monoclinic HfO₂ (space group P2₁/c, monoclinic), Te replacing O (Te_O), 4-fold Hf-coordinated O site, mean distance 2.20 Å, total magnetic moment 1 μB for q = +5 and 0 μB for q = +4, metastable configuration for q = +5 by HISS + one-dimensional multiphonon theory with HSE06 coupling (remark: it has rearranged away from the named sites; one charge is never the lowest (negative U); an unsure charge correction; the host also self-traps holes; the repulsion is overstated; such values missed their lab check badly, and real capture can be far faster) -> direct MPE hole capture cross section at 300 K (initial charge +4) 3.2e-24 cm²